Ni2SnPbO6 (space group R3, rhombohedral)
functional: MACE-MPA-0 (machine-learned potential)
remark: doubtful: the cell and its end members may not have kept one structure
E_mix (ref. NiSnO3 and NiPbO3, both R-3): -124.2 meV atom⁻¹